Simulation summary

rev-vdW-DF2 gives C2H5/ε-TaN(10-11) (N-terminated surface) a minimum adsorbate–surface C–Ta distance of 2.31 Å, a minimum adsorbate–surface H–Ta distance of 2.05 Å, a largest C-H bond length inside the adsorbate of 1.16 Å and a C–C bond length in the adsorbate of 1.53 Å.